We ran DD-PBE0 on chlorine incorporated in place of oxygen in an amorphous InGaZnO4 network quenched at 270 kelvin per picosecond (at the oxygen position bound to zinc at 1.89, 1.95 and 2.10 Å and to indium at 2.17 Å before defect formation) (remark: a learned potential made the glass; not checked against measurements; one site in one model; includes a lasting rearrangement of the glass) and found that its Fermi level, counted upwards from the conduction band minimum, at which the ion takes two electrons and parts into a neutral O vacancy and a distant ion (charge +1) is 0.47 eV. When the F dopant at the O site of amorphous In-Zn-O with cation ratio In:Zn = 2:1 (at the oxygen position bound to indium at 2.09, 2.22 and 2.25 Å and to zinc at 2.47 Å before defect formation) is calculated with HSE06 (remark: a learned potential made the glass; not checked against measurements; one site in one model; includes a lasting rearrangement of the glass), the Fermi level, counted upwards from the conduction band minimum, at which the ion takes two electrons and parts into a neutral O vacancy and a distant ion (charge +1) is 0.60 eV. When Cl occupying the oxygen site in amorphous 1:4:1 In-Ga-Zn oxide (on a threefold-coordinated O site with Ga neighbors at 1.83, 1.92 and 2.15 Å in the pristine host) is calculated with r2SCAN (remark: a learned potential made the glass; not checked against measurements; one site in one model), the Fermi level, counted upwards from the conduction band minimum, at which the ion takes two electrons and parts into a neutral O vacancy and a distant ion (charge +1) is 0.69 eV. When F on O's site in amorphous In-Ga oxide (In:Ga = 2:1) (at an O site originally bonded to Ga at 1.92 Å, Ga at 1.93 Å, In at 2.12 Å, In at 2.17 Å) is calculated with HSE06 (relaxed in HSE06) (remark: a learned potential made the glass; not checked against measurements; one site in one model), the Fermi level, counted upwards from the conduction band minimum, at which the ion takes two electrons and parts into a neutral O vacancy and a distant ion (charge +1) is 0.71 eV. We ran DD-PBE0 on F occupying the oxygen site in a-Ga2O3 (on a threefold-coordinated O site with Ga neighbors at 1.83, 1.91 and 1.92 Å in the pristine host) (remark: a learned potential made the glass; not checked against measurements; one site in one model) and found that its Fermi level, counted upwards from the conduction band minimum, at which the ion takes two electrons and parts into a neutral O vacancy and a distant ion (charge +1) is -0.79 eV. When F on O's site in amorphous In-Zn oxide (In:Zn = 1:1) (at an O site originally bonded to Zn at 1.87 Å, Zn at 1.95 Å, In at 2.03 Å) is calculated with HSE06 (remark: a learned potential made the glass; not checked against measurements; one site in one model), the Fermi level, counted upwards from the conduction band minimum, at which the ion takes two electrons and parts into a neutral O vacancy and a distant ion (charge +1) is 0.28 eV. When F occupying the oxygen site in amorphous 5:1:3 In-Ga-Zn oxide (O site, first shell in the undefected cell: 2 Zn at 1.91, 1.98 Å + 2 In at 2.29, 2.50 Å) is calculated with HSE06 (relaxed in HSE06) (remark: a learned potential made the glass; not checked against measurements; one site in one model; includes a lasting rearrangement of the glass), the Fermi level, counted upwards from the conduction band minimum, at which the ion takes two electrons and parts into a neutral O vacancy and a distant ion (charge +1) is 1.32 eV. We ran DD-PBE0 on the F dopant at the O site of amorphous Ga-Zn-O with cation ratio Ga:Zn = 1:1 (O site, originally CN = 3 with r(O–Ga) = 1.80, 1.83 Å and r(O–Zn) = 1.95 Å) (remark: a learned potential made the glass; not checked against measurements; one site in one model) and found that its Fermi level, counted upwards from the conduction band minimum, at which the ion takes two electrons and parts into a neutral O vacancy and a distant ion (charge +1) is -0.39 eV. When the F dopant at the O site of amorphous In-Ga-O with cation ratio In:Ga = 1:2 (at the oxygen position bound to gallium at 1.90, 1.90 and 1.97 Å and to indium at 2.54 Å before defect formation) is calculated with HSE06 (remark: a learned potential made the glass; not checked against measurements; one site in one model), the Fermi level, counted upwards from the conduction band minimum, at which the ion takes two electrons and parts into a neutral O vacancy and a distant ion (charge +1) is 0.45 eV. We ran HSE06 on the F dopant at the O site of amorphous Ga-Zn-O with cation ratio Ga:Zn = 2:1 (on a threefold-coordinated O site with Ga neighbors at 1.87, 1.90 and 1.94 Å in the pristine host) (remark: a learned potential made the glass; not checked against measurements; one site in one model) and found that its Fermi level, counted upwards from the conduction band minimum, at which the ion takes two electrons and parts into a neutral O vacancy and a distant ion (charge +1) is 0.00 eV. When the F dopant at the O site of amorphous Ga-Zn-O with cation ratio Ga:Zn = 1:2 (O site originally coordinated by Ga (1.92 Å) and three Zn (1.96, 1.99 and 2.09 Å)) is calculated with HSE06 (relaxed in HSE06) (remark: a learned potential made the glass; not checked against measurements; one site in one model; includes a lasting rearrangement of the glass), the Fermi level, counted upwards from the conduction band minimum, at which the ion takes two electrons and parts into a neutral O vacancy and a distant ion (charge +1) is -0.08 eV. We ran HSE06 (relaxed in HSE06) on F occupying the oxygen site in amorphous 1:1:2 In-Ga-Zn oxide (O site, originally CN = 3 with r(O–Ga) = 1.80, 1.88 Å and r(O–Zn) = 1.96 Å) (remark: a learned potential made the glass; not checked against measurements; one site in one model) and found that its Fermi level, counted upwards from the conduction band minimum, at which the ion takes two electrons and parts into a neutral O vacancy and a distant ion (charge +1) is 0.24 eV. We ran r2SCAN on the F dopant at the O site of amorphous In-Ga-O with cation ratio In:Ga = 1:1 (on a threefold-coordinated O site with Ga neighbors at 1.85, 1.88 and 2.04 Å in the pristine host) (remark: a learned potential made the glass; not checked against measurements; one site in one model; includes a lasting rearrangement of the glass) and found that its Fermi level, counted upwards from the conduction band minimum, at which the ion takes two electrons and parts into a neutral O vacancy and a distant ion (charge +1) is 1.03 eV. When F on O's site in amorphous In-Ga-Zn oxide (In:Ga:Zn = 4:2:3) (mean over sites) is calculated with HSE06 (remark: a learned potential made the glass; not checked against measurements; some of the neutral vacancies are shallow in r2SCAN, and may ionise in a larger cell), the Fermi level, counted upwards from the conduction band minimum, at which the ion takes two electrons and parts into a neutral O vacancy and a distant ion (charge +1) is 0.66 eV. We ran DD-PBE0 on F occupying the oxygen site in amorphous 5:1:6 In-Ga-Zn oxide (O site originally coordinated by four In atoms at 1.99, 2.19, 2.20 and 2.24 Å) (remark: a learned potential made the glass; not checked against measurements; one site in one model) and found that its Fermi level, counted upwards from the conduction band minimum, at which the ion takes two electrons and parts into a neutral O vacancy and a distant ion (charge +1) is -0.23 eV. When the F dopant at the O site of amorphous In-Ga-O with cation ratio In:Ga = 3:1 (O site originally coordinated by Ga (1.91 Å) and three In (2.20, 2.21 and 2.33 Å)) is calculated with HISS (remark: a learned potential made the glass; not checked against measurements; one site in one model; includes a lasting rearrangement of the glass), the Fermi level, counted upwards from the conduction band minimum, at which the ion takes two electrons and parts into a neutral O vacancy and a distant ion (charge +1) is 0.76 eV. We ran DD-PBE0 on the F dopant at the O site of amorphous Ga-Zn-O with cation ratio Ga:Zn = 5:1 (on a threefold-coordinated O site with Ga neighbors at 1.83, 1.86 and 1.93 Å in the pristine host) (remark: a learned potential made the glass; not checked against measurements; one site in one model) and found that its Fermi level, counted upwards from the conduction band minimum, at which the ion takes two electrons and parts into a neutral O vacancy and a distant ion (charge +1) is -0.58 eV. We ran HSE06 (relaxed in HSE06) on F occupying the oxygen site in amorphous 2:1:1 In-Ga-Zn oxide (O site originally coordinated by two Ga (1.86, 1.88 Å), one Zn (2.10 Å) and one In (2.14 Å)) (remark: a learned potential made the glass; not checked against measurements; one site in one model; includes a lasting rearrangement of the glass) and found that its Fermi level, counted upwards from the conduction band minimum, at which the ion takes two electrons and parts into a neutral O vacancy and a distant ion (charge +1) is 0.66 eV. When the F dopant at the O site of amorphous Ga-Zn-O with cation ratio Ga:Zn = 1:5 (O site originally coordinated by four Zn atoms at 1.90, 1.95, 1.99 and 2.06 Å) is calculated with HSE06 (relaxed in HSE06) (remark: a learned potential made the glass; not checked against measurements; one site in one model), the Fermi level, counted upwards from the conduction band minimum, at which the ion takes two electrons and parts into a neutral O vacancy and a distant ion (charge +1) is 0.14 eV. When Cl occupying the oxygen site in amorphous 3:1:1 In-Ga-Zn oxide (on a threefold-coordinated O site with In neighbors at 2.06, 2.06 and 2.17 Å in the pristine host) is calculated with DD-PBE0 (remark: a learned potential made the glass; not checked against measurements; one site in one model), the Fermi level, counted upwards from the conduction band minimum, at which the ion takes two electrons and parts into a neutral O vacancy and a distant ion (charge +1) is 0.09 eV. When Cl occupying the oxygen site in amorphous 1:3:2 In-Ga-Zn oxide (O site originally coordinated by Ga (1.89 Å) and three Zn (1.99, 1.99 and 2.00 Å)) is calculated with r2SCAN (remark: a learned potential made the glass; not checked against measurements; one site in one model; may include the glass's own relaxation; includes a lasting rearrangement of the glass), the Fermi level, counted upwards from the conduction band minimum, at which the ion takes two electrons and parts into a neutral O vacancy and a distant ion (charge +1) is 0.57 eV. When the F dopant at the O site of amorphous In-Ga-O with cation ratio In:Ga = 1:5 (on a threefold-coordinated O site with Ga neighbors at 1.84, 1.90 and 1.98 Å in the pristine host) is calculated with HISS (remark: a learned potential made the glass; not checked against measurements; one site in one model), the Fermi level, counted upwards from the conduction band minimum, at which the ion takes two electrons and parts into a neutral O vacancy and a distant ion (charge +1) is 0.22 eV. We ran r2SCAN on Cl on O's site in amorphous In-Zn oxide (In:Zn = 1:2) (at an O site originally bonded to Zn at 1.88 Å, In at 2.03 Å, In at 2.05 Å) (remark: a learned potential made the glass; not checked against measurements; one site in one model; includes a lasting rearrangement of the glass) and found that its Fermi level, counted upwards from the conduction band minimum, at which the ion takes two electrons and parts into a neutral O vacancy and a distant ion (charge +1) is 0.53 eV. We ran HSE06 (relaxed in HSE06) on F occupying the oxygen site in amorphous 1:3:6 In-Ga-Zn oxide (fourfold-coordinated O site, originally 1.85 Å from Ga, 1.96 and 2.05 Å from two Zn, 2.63 Å from In) (remark: a learned potential made the glass; not checked against measurements; one site in one model) and found that its Fermi level, counted upwards from the conduction band minimum, at which the ion takes two electrons and parts into a neutral O vacancy and a distant ion (charge +1) is 0.34 eV.